## rock-salt MgO, P at the O position (P_O), charge -1
r2SCAN results
⟨q_Bader⟩ over 6 Mg atoms at 2.3 Å from the defect centre: 1.64 e
⟨q_Bader⟩ over 9 O atoms at 3.1 Å from the defect centre: -1.67 e